Simulation summary

Compound & System & Method & Remark & lg(r/s⁻¹) per free surface site at 25 °C, starting from the gas at a pressure of 1 Torr & lg(r/s⁻¹) per free surface site at 250 °C, starting from the gas at a pressure of 1 Torr & lg(r/s⁻¹) per free surface site at 600 °C, starting from the gas at a pressure of 1 Torr & log10 of the kinetic constant in s⁻¹ for the adsorbed molecule passing over the barrier at 25 °C \\
\hline
H-terminated Si(100)-(2×1), one H per dimer atom & etch step (*Si)2(*SiH)SiH + HCl(g) → (*Si)2SiHCl + *SiH2 (HCl breaking the Si-Si dimer bond), 1.18 nm² cell & transition-state theory on ωB97M-V//r2SCAN+rVV10 with a CCSD(T) cluster correction & r2SCAN+rVV10 missed its lab check on barriers & -21.1 & -10.7 & -5.0 & -15.0 \\